{"compound": "gaseous W(CO)4(NMe3)", "system": "name: tetracarbonyl(trimethylamine)tungsten", "method": "ωB97X-D3(BJ)", "stockholder (Hirshfeld) charge on W [e]": 0.11, "minimum Hirshfeld fragment charge of one carbonyl ligand [e]": -0.15, "maximum Hirshfeld partial charge among the CO ligands [e]": -0.07, "Hirshfeld charge on the trimethylamine ligand [e]": 0.32}